Computed values

Task: estimate the DFT-r2SCAN result for RhAuGe2 (P-3m1).
Answer: net spin moment 0.00 Bohr magnetons per atom

Task: estimate the DFT-r2SCAN result for the (202̄1) surface of YRh₂ (P6₃/mmc).
Answer: surface formation energy 1.90 J m⁻²